DFT results

| formula | symmetry | case | functional | result |
|---|---|---|---|---|
| TiCo7 | P-6m2 | +0.75% biaxial strain parallel to (0001) | SevenNet-0 (machine-learned potential) | cell volume per atom 11 Å³/atom |
| AuSnSb | P-43m | - | PET-OMAD-S (machine-learned potential) | compression modulus 80 GPa |